SrPdSn (space group P-62m, No. 189)
functional: r2SCAN
real relative permittivity (n² − k²) at 633 nm: -2.2
ε2 at 633 nm: 18

Sc₄NS₂ (space group Cmmm, No. 65)
functional: r2SCAN
real relative permittivity (n² − k²) at 633 nm: -1.6
ε2 at 633 nm: 10

CaHf3Zr2N6 (space group C2/m)
functional: r2SCAN
real relative permittivity (n² − k²) at 633 nm: -10
ε2 at 633 nm: 5.4

Sc₅BeAl₄ (space group P4/mmm, No. 123)
functional: r2SCAN
real relative permittivity (n² − k²) at 633 nm: 1.9
ε2 at 633 nm: 26

TmPtGe₂ (space group Immm, No. 71)
functional: r2SCAN
real relative permittivity (n² − k²) at 633 nm: 6.6
ε2 at 633 nm: 20

CaCo₂Ga₂ (space group I4/mmm, No. 139)
functional: r2SCAN
real relative permittivity (n² − k²) at 633 nm: -2.3
ε2 at 633 nm: 17

Ba₂Pd₆SnAs (space group R-3m, No. 166)
functional: r2SCAN
real relative permittivity (n² − k²) at 633 nm: 1.5
ε2 at 633 nm: 15

Pt₆ZnBi (space group P4/mmm, No. 123)
functional: r2SCAN
real relative permittivity (n² − k²) at 633 nm: 5.6
ε2 at 633 nm: 41